Simulation summary

## RbTlTe2 (P63/mmc)
r2SCAN+SOC results
E<sub>f</sub>: -0.50 eV atom⁻¹

## PbSi<sub>3</sub>C<sub>2</sub>Ge<sub>2</sub> (P3m1, trigonal)
LDA results
remark: doubtful: it includes the strain energy of another functional's geometry
E<sub>f</sub>: 0.23 eV atom⁻¹